First-principles data

r2SCAN+rVV10 predicts that the band of the bend of OH bonded to Si (mixed with the bend of CH bonded to two C and Ru; the 2nd highest in wavenumber of 3 such; one mode per cell) at the reacting site before the step O-Ru(C5H5)(CO)2* + H2O → O-Ru(OH)(CO)2* + CpH (earlier: RuCpEt(CO)2 binds at O-H and loses Et as C2H6) on hydroxylated α-cristobalite SiO2(101) (single silanols, 4.9 OH/nm²) (1.6 nm² supercell) has a weight of the assigned motion in the band of 60 %.
binary-encounter-Bethe (BEB) theory on Hartree-Fock orbitals with an ωB97M-V threshold predicts that gaseous SnMe2(OH) (name: hydroxodimethyltin) (remark: this method missed its lab check) has a maximum total electron ionization cross section σ_max of 11.6 Å².
ωB97M-V/SMD//B3LYP-D4 gives the aqueous cleavage of the Si-Ge bond of SiF3-Ge(GeH3)3 (a cluster model of SiGe) by HF2⁻ (3 further explicit waters, etchant at 1 mol/L, associative path) (remark: this method missed its lab check; no saddle was found, so a constrained structure stands in for it) an electronic energy of the first transition state (Si-F bond formation) relative to the separated reactants of -30.3 kJ/mol.
HSE06 on r2SCAN geometries gives an O atom (bonded to 2 In and 1 Ga; 3.86 Å from the defect) at interstitial H (charge -1; as a hydroxyl; nearest metals Ga at 2.3 Å, Ga at 2.6 Å, In at 2.6 Å, Ga at 2.6 Å and In at 2.7 Å) in amorphous oxide of In and Ga in the atomic ratio 1:1 (remark: such values missed their lab check; a learned potential made the glass; metals trap two of the electrons, and in HSE06 such forms are almost never as stable as charge +1; includes a lasting rearrangement of the glass) an oxygen-17 quadrupolar coupling C_Q of 5.48 MHz.
PBEsol on r2SCAN geometries gives interstitial Pd in Ta5N6 (space group P63/mcm) (remark: not checked against measurements) a solution energy of Pd relative to bulk Pd of 3.99 eV.
BEEF-vdW on rev-vdW-DF2 geometries gives an ordered monolayer of the sulfonic acid C4H10O3S (R-SO3H → RSO3* + H*, R = butyl, H* on a surface anion) on bare hexagonal La2O3(0001) (4.99 molecules per nm², 2 per cell) (remark: not checked against measurements; includes a rearrangement of the surface) an energy of reaction per attached molecule starting from the unfunctionalised substrate and the gas (negative if downhill) of -1.76 eV.
TASK gives an O vacancy with 2 added H near the a-HfO2/a-SiO2 interface (model 2) (d_int = 0.3 Å (in a-HfO2, from interface #1)) (remark: one site in one model; a metastable level in HSE06; includes a wider rearrangement of the stack; its depth differs with its charge; the same calculation in HSE06 missed its lab check) a thermodynamic transition level ε(+2/+1) relative to the valence band maximum of amorphous HfO2 of 4.63 eV.
r2SCAN gives wurtzite CdS (P63mc) with an I-for-S substitution level of 2.78%, 5.5×10²⁰ per cm³ (neutral dopants periodically arranged on sites of 3m symmetry, undoped lattice constants from r2SCAN+rVV10) (remark: not checked against measurements) a mean bond distance between the iodine atom and its first neighbours of 2.950 Å, a length of the shortest bond to iodine of 2.941 Å, a d_max(I–NN) of 2.976 Å, an off-centre displacement of iodine of 0.04 Å and a mean bond distance between the atom to be replaced and its first neighbours in the perfect host crystal of 2.534 Å.
HSE06 gives an oxygen–zirconium divacancy (Va(O)–Va(Zr)) in ordered Hf0.5Zr0.5O2 (space group No. 7) (on the O sublattice with 1 Hf and 2 Zr neighbours, average bond length 2.11 Å, total magnetization 1 μB for q = -1 and 0 μB for q = -2) (remark: one charge is never the lowest (negative U); such values missed their lab check) a FWHM at 0 K of the luminescence from electron capture by a centre of charge -1 of 0.59 eV.
HSE06 (partly with r2SCAN force constants) + T-matrix and Boltzmann transport predicts that a Co interstitial defect in 3C-SiC (space group No. 216) (charge state +1, 2 unpaired electrons, free-carrier scattering neglected) (remark: the same calculation in r2SCAN missed its lab check on dopants that give free carriers; the defect's scattering is probably a little low; leaves out scattering by the defect's spin or reorientation; may not be converged in the phonon mesh; from a small supercell, whose images affect the defect strongly) has a κL at 300 K with 1 × 10¹⁷ defects/cm³ of 537 W/(m·K), a κL at 300 K with 1 × 10¹⁸ defects/cm³ of 511 W/(m·K), a phononic thermal conductivity at 300 K with 1 × 10¹⁹ defects per cubic centimetre of 402 W/(m·K) and a lattice thermal conductivity κL (300 K, 1e20 defects/cm³) of 215 W/(m·K).
r2SCAN+rVV10 gives an F atom (bonded to B; F-B 1.38 Å; one of 2 alike) of intact adsorbed BF3 on clean (110) surface of GaAs (areal coverage of 0.74 per square nanometer) a vertical position with respect to the top non-H surface atom prior to adsorption of 1.0 Å.
r2SCAN ΔSCF on r2SCAN+rVV10 geometries predicts that an O atom (bonded to C, and to W of the surface; one of 2 alike) of intact adsorbed tricarbonyl(1,3-cyclohexadiene)ruthenium on bare W(110) (coverage 0.88 per nm²) (remark: not checked against measurements; partly dissociated, with a bond stretched by over 18%) has a core-level O 1s binding-energy shift (relative to O bonded to C in gaseous Ru(chd)(CO)3, after adding the adsorbate-free surface's work function) of -3.53 eV, an initial-state part of the O 1s shift (relative to O bonded to C in gaseous Ru(chd)(CO)3, after adding the adsorbate-free surface's work function) of -0.39 eV and a final-state (screening) part of the O 1s shift (relative to O bonded to C in gaseous Ru(chd)(CO)3, after adding the adsorbate-free surface's work function) of -3.14 eV.
PBEsol gives Nb_6 cluster on monolayer WS2 (minimum-energy configuration found, non-reacted with the surface) (remark: the same calculation in r2SCAN+rVV10 missed its lab check; the intact adatom is only metastable) a binding energy per atom relative to isolated adatoms (positive = bound) of 2.76 eV and a dissociation energy for loss of one atom as an isolated adatom of 3.77 eV.
optB88-vdW//rev-vdW-DF2 predicts that the reaction SiH2I2* → SiHI2* + H* on Si-terminated PtSi(011) (axes b < a < c) precovered with 6.3 I per nm² (1.58 nm² surface supercell) (remark: the same calculation in rev-vdW-DF2 missed its lab check on clean surfaces' barriers) has an apparent activation energy relative to the gas-phase reactant of 1.52 eV.
RPBE//r2SCAN+rVV10 predicts that the ligand transfer F* + AlCl(CH3)2 → CH3* + AlFCl(CH3), which hands CH3 to a top Hf atom (originally bonded to 5 F and 1 O) on amorphous HfO2 with 6.7 F per nm² (1.19 nm² cell) (remark: r2SCAN+rVV10 missed its lab check on barriers; a more strongly bound state lies off this path; one patch of a glass that a learned potential made; the barrier may be largely the molecule's release from another site; the surface is metastable, as it has a lower form) has an overall barrier including desorption (largest rise from any state to a later one) of 1.12 eV.
LAK on r2SCAN geometries gives an O atom (bonded to 3 In and 1 Ga at 1.89 to 2.25 Å) in amorphous oxide of In and Ga in the atomic ratio 3:1 (melt-quench model no. 5, without defects) (remark: such values missed their lab check; a learned potential made the glass) an oxygen-17 quadrupolar coupling C_Q of 1.12 MHz.
RPBE//r2SCAN+rVV10 predicts that the reaction O-H* + Ti(C5Me5)(OMe)3 → O-Ti(C5Me5)(OMe)2* + MeOH (first ligand exchange) on α-Al2O3(0001) bearing 15.3 bridging OH per nm² (hydroxylated) (1.37 nm² surface cell) (remark: not checked against measurements; other bonds change too) has a final-state energy with the by-product desorbed, referenced to the isolated reactants of 1.54 eV, an energy change on going from infinitely separated reactants to surface-bound products, before any desorb of 1.42 eV and an energy of desorption of the volatile reaction product of 0.12 eV.
harmonic transition-state theory on RPBE//rev-vdW-DF2 predicts that the reaction Ru(hfac)2(CO)2* → Ru(hfac)(CO)2* + hfac* on Ru(0001) precovered with 0.6 hfac per nm² (1.59 nm² cell, hfac: hexafluoroacetylacetonate) (remark: any barrier to entering the layer is left out; DFT didn't follow the whole path; may be too fast, as any rise to the separated fragments isn't counted) has a log10(sr) at 300 °C, with sr the reactive sticking coefficient without blocking by the layer of -22.5.
LAK on r2SCAN geometries predicts that an In atom (with a share of the trapped electrons; neighbours O at 2.08, 2.16 and 2.24 Å; nearest metal Zn at 2.68 Å; 1.25 Å from the defect) at an O vacancy (charge 0; the missing O was bonded to 2 In and 2 Zn; nearest metals In at 1.2 Å, Zn at 2.0 Å, In at 2.5 Å, Zn at 2.7 Å and Zn at 3.6 Å) in amorphous oxide of In and Zn in the atomic ratio 1:5 (remark: such values missed their lab check, which had only other elements; a learned potential made the glass) has a ¹¹⁵In quadrupole coupling C_Q (eQV_zz/h) of 271 MHz and an EFG tensor asymmetry of 0.77.
rev-vdW-DF2 gives the dissociation of adsorbed SiCl4 into adsorbed SiCl3 and Cl on the F-covered, Si-terminated Mo3Si(110) surface (14.8 F nm⁻²) (1.35 nm² surface supercell) (remark: this method missed its lab check on clean surfaces' barriers; the layer has a lower arrangement that the search missed; the barrier may be too high, as the path starts above the reactants' lowest state; the surface itself rearranges; the layer rearranges into a higher form than its reference, and a lower one may exist; may include a further rebuilding of the surface; no saddle was found on the path) an apparent activation energy along the proposed path, relative to the reactant in the gas phase of 1.86 eV.
r2SCAN+rVV10 gives a silicon dangling bond back-bonded to three carbon atoms near the interface of SiO2 with the (11-20) face of 4H-SiC (0.8 Å into the 4H-SiC from interface 1, total charge 0, reaction: Si-H + H2O → Si-OH + H2) (remark: one path at one site in one model; more than one step, with one saddle converged; the products have a lower arrangement; not checked against measurements) an ETS − EFS of 0.39 eV.
harmonic transition-state theory on rev-vdW-DF2 gives the reaction MoI* + H* → Mo* + HI* on Si-terminated Mo5Si3(110) (remark: this method missed its lab check on barriers; the path's real top is probably higher; only an estimate, as no saddle converged) a lg(kf/s⁻¹) at 200 °C, site-normalised, unit coverages of -16.0, a lg(kf/s⁻¹) at 300 °C, site-normalised, unit coverages of -10.9, a lg(kf/s⁻¹) at 400 °C, site-normalised, unit coverages of -7.2 and a log10 of the site-normalized backward rate constant in s⁻¹ at unit coverages, 300 °C of 11.3.
r2SCAN with a full core hole gives an O atom (neighbours Zn at 1.97 Å (which has 4 O), Zn at 1.99 Å (4 O), In at 2.07 Å (5 O), In at 2.20 Å (6 O)) in In-Ga-Zn oxide (amorphous, 5:1:3 metal atomic ratio) (quenched structure 6, no defects, broadening of 1 eV, energy axis shifted so the ZnO peak matches experiment) (remark: not checked against measurements; a learned potential made the glass) an O K-edge absorption cross section at the 1st of 2 peaks of 1.13 Mb and a peak absorption cross section at the oxygen K edge (2nd peak out of 2) of 0.85 Mb.
HSE06 on r2SCAN geometries predicts that an O atom (bonded to 2 Ga and 2 Zn; 3.85 Å from the defect) at an O vacancy holding two H (charge +2; as one H on metal and a hydroxyl; the missing O was bonded to 2 Ga and 1 Zn; nearest metals Ga at 1.7 Å, Zn at 2.0 Å, Ga at 2.5 Å, Zn at 2.9 Å and Ga at 3.1 Å) in amorphous oxide of Ga and Zn in the atomic ratio 2:1 (remark: such values missed their lab check; a learned potential made the glass; includes a lasting rearrangement of the glass) has an oxygen-17 quadrupolar coupling C_Q of 2.89 MHz.
transition-state theory with Eckart tunneling on PBE0-D3(BJ)//ωB97X-D3(BJ) predicts that gas-phase ligand exchange between GeCl2(CH3)2 and Al(CH3)3 to form GeCl(CH3)3 and Al(CH3)2Cl (remark: not checked against measurements) has a log₁₀ of the rate coefficient in cm³ molecule⁻¹ s⁻¹ at 100 °C in the high-pressure limit of -23.9, a log₁₀ of the rate coefficient in cm³ molecule⁻¹ s⁻¹ at 200 °C in the high-pressure limit of -22.1, a log₁₀ of the rate coefficient in cm³ molecule⁻¹ s⁻¹ at 300 °C in the high-pressure limit of -20.9 and a log₁₀ of the rate coefficient in cm³ molecule⁻¹ s⁻¹ at 400 °C in the high-pressure limit of -20.1.
LAK on r2SCAN geometries gives a Zn atom (bonded to 4 O; 3.94 Å from the defect) at an O vacancy holding one H (charge -1; as H on metal; the missing O was bonded to 2 Ga and 1 Zn; nearest metals Zn at 1.8 Å, Ga at 1.9 Å, Ga at 2.1 Å, Zn at 2.7 Å and Ga at 3.4 Å) in amorphous Ga-Zn oxide (Ga:Zn = 1:2) (remark: such values missed their lab check; a learned potential made the glass; metals trap two of the electrons, and in HSE06 such forms are almost never as stable as charge +1) a ⁶⁷Zn quadrupolar coupling constant C_Q of 32.0 MHz.
PBEsol predicts that the band of the antisymmetric deformation of SiH3 bonded to Ge (2 modes per cell) at the reacting site after the step SiH3CH3(g) → SiH3* + CH3* (at the two atoms of one dimer (bare Si and bare Ge)) on Si(001)-2×1 with adsorbed H on all spectator sites (2.4 nm² supercell) (remark: not checked against measurements; the product may have lower forms; rough, from few k-points) has an IR band intensity per simulation cell (sum over both field directions parallel to the surface) of 130 km/mol.
HSE06 ΔSCF on r2SCAN geometries predicts that an In atom (with a share of the trapped electrons; neighbours O at 2.15, 2.22, 2.30, 2.41 and 2.50 Å; nearest metal Ga at 2.80 Å; 1.76 Å from the defect) at an O vacancy holding one H (charge -1; as H on metal; the missing O was bonded to 1 In, 1 Ga and 1 Zn; nearest metals Ga at 1.5 Å, In at 1.8 Å, Zn at 2.1 Å, In at 3.6 Å and In at 3.6 Å) in In-Ga-Zn oxide (amorphous, 2:1:1 metal atomic ratio) (remark: not checked against measurements; a learned potential made the glass; it may ionize in a larger cell; metals trap two of the electrons, and in HSE06 such forms are almost never as stable as charge +1; without the cell's charged background, about 0.2 eV higher per unit of positive charge) has an In 3d XPS binding energy shift vs. the mean over In atoms in the defect-free film of -0.79 eV.
PBEsol on rescaled r2SCAN geometries predicts that an unsupported nanowire of diameter 1.33 nm with its axis along [110], made of tetragonal Al3Ti (space group No. 139) (tI8 D0₂₂ lattice, 48 atoms per period, as Al36Ti12, at 300 K, current parallel to the wire) (remark: not checked against measurements) has a conductance in the ballistic limit of 6.10 G₀, a ballistic conductance normalised to cross-sectional area of 0.341 ×10¹⁵ S/m², a ratio of ballistic conductance per cross-sectional area to that of the bulk of 0.697, a conductivity normalised by its bulk value at the same constant τ of 0.246 and a majority-spin fraction of the ballistic conductance of 57 %.
PBE0-D3(BJ) on r2SCAN+rVV10 geometries gives the reaction Si-O + HBr → Si-Br + H-O of one molecule with one Si-O bond in La2Si2O7 in the amorphous state (single 1.66 Å bond picked for low TS energy, attacked Si 4-fold coordinated by O, leaving O 2-fold coordinated by Si, bond angle at that O 123°) (remark: a learned potential made the glass) a calculated Γ-point band gap of the cell before the molecule is introduced of 6.96 eV and a calculated zone-center band gap of the reacted supercell of 6.74 eV.
r2SCAN+rVV10 predicts that a surface Ir atom (bonded to 9 Ir, and to C of the adsorbate; 0.2 Å above the adsorbate-free surface's top heavy atom; one of 3 alike) beside intact adsorbed Co(CO)3(NO) on pristine iridium (111) substrate (areal coverage of 0.98 per square nanometer) (remark: at best metastable, as a reacted form is lower) has a length of the shortest iridium–iridium bond of 2.69 Å, a maximum Ir–Ir bond length of 2.85 Å and an Ir(surface)-C(adsorbate) bond distance of 1.91 Å.
transition-state theory on PBEsol with r2SCAN+rVV10's prefactor gives a Nb adatom on Pt(111) (remark: the same calculation in r2SCAN+rVV10 missed its lab check on barriers) a per-path rate constant for hopping in the lowest-barrier direction at 25 °C of 1.4e+08 s⁻¹, a per-path rate constant for hopping in the lowest-barrier direction at 100 °C of 1.1e+09 s⁻¹, a per-path rate constant for hopping in the lowest-barrier direction at 250 °C of 1.2e+10 s⁻¹ and a per-path rate constant for hopping in the lowest-barrier direction at 400 °C of 4.4e+10 s⁻¹.